cubic ordered In0.25Ga0.75Se in Pm-3m, #221 | MACE-MPA-0 (machine-learned potential) | Voigt–Reuss–Hill shear modulus: 25.55 GPa | VRH-averaged elastic modulus E: 66.28 GPa | highest Γ-point phonon frequency of the simulation cell: 151.8 cm-1 | energy of mixing ΔE_mix (reference states: InSe and GaSe, both in space group Fm-3m): 8.646 meV/atom | Hill-averaged Poisson ratio: 0.297
hexagonal Hf2TiAl3(10-10) surface in P63/mmc, #194, 4.6 Å film | hybrid DFT (HSE06) (remark: doubtful: it includes the strain energy of another functional's geometry) | γ_surf: 1.78 J m⁻²